Computed values

Crystal & Case & Functional & Remark & Result \\
\hline
otherwise clean Si(001)-2×1, with one C atom just under the site & reaction H* + H* → H2(g) (recombinative desorption) at neighbouring atoms of two dimers in one row (Si-H and Si-H), 2.36 nm² cell & transition-state theory on HSE06-D3(BJ)//r2SCAN+rVV10 & r2SCAN+rVV10 missed its lab check on barriers; a bare dimer is flat rather than buckled in some state; a state with two lone dangling bonds may have a lower, spin-polarized form & log10 of the rate coefficient for crossing the barrier, in s⁻¹, at 400 °C -6.0; log10 of the rate coefficient for crossing the barrier, in s⁻¹, at 600 °C -1.5; log10 of the rate coefficient for crossing the barrier, in s⁻¹, at 800 °C 1.3; log10 of the rate coefficient for crossing the barrier, in s⁻¹, at 1000 °C 3.3 \\
scission of Ir(CH$_{2}$CHCH$_{2}$)$_{3}$* into Ir(CH$_{2}$CHCH$_{2}$)$_{2}$(CH$_{2}$CCH$_{2}$)* and H* on the (011) face of IrSi terminated by Si (axes b < a < c) & - & rev-vdW-DF2 & - & breaking C-H bond distance at the TS 1.75 Å; magnitude of the TS imaginary frequency with the slab atoms held fixed 423 cm-1; net atomic Bader charges summed over the adsorbate in the transition state -0.50 e; ΔE$_{ZPE}$‡ for the forward reaction -0.18 eV \\